{"compound": "ZrB2", "space_group": "P6/mmm", "system": "(11-20) surface, AlB2-type structure, 15.8 Å slab, with a stepped cut in a cell of 5.49 × 7.10 Å, on one of the slab's two faces, for the Zr atom 0.78 Å below the outermost atom", "method": "DFT-r2SCAN", "Bader charge [e]": 1.74, "closest Zr-B contact [Å]": 2.582}
{"compound": "TiC", "space_group": "#225", "system": "(210) face, 15.5 Å slab, with a stepped cut in a cell of 4.33 × 9.68 Å, on one of the slab's two faces, for the outermost C atom", "method": "DFT-r2SCAN", "remark": "may depend on the slab's thickness", "QTAIM charge (lower of the 2 different values it takes) [e]": -1.74, "q_Bader (higher of 2 distinct values) [e]": -0.88, "nearest-neighbor C-C distance [Å]": 1.373, "closest C-Ti contact [Å]": 2.109}
{"compound": "BaSnO3", "space_group": "#221", "system": "(110) face, cubic perovskite, 17.5 Å slab, stepped surface, 5.84 × 8.27 Å surface cell, Sn atom 1.26 Å below the outermost atom", "method": "DFT-r2SCAN", "remark": "may depend on the slab's thickness", "Bader charge [e]": 2.38, "closest Sn-O contact [Å]": 1.942}
{"compound": "Si", "space_group": "#194", "system": "(0001) face, hexagonal-diamond structure, 19.0 Å slab, cut between atomic planes 2.37 Å apart, reconstructed in a cell of 3.83 × 6.63 Å, for the Si atom 1.30 Å below the outermost atom", "method": "DFT-r2SCAN", "remark": "may depend on the slab's thickness", "Bader charge [e]": 0.00, "nearest-neighbor Si-Si distance [Å]": 2.312}